DFT results

crystal, space group, system, method, "closest oxygen–sulfur distance, charge state +1 [Å]", "closest oxygen–sulfur distance, charge state 0 [Å]"
wurtzite CdS, P63mc, interstitial O, DFT-HSE06, 1.56, 1.63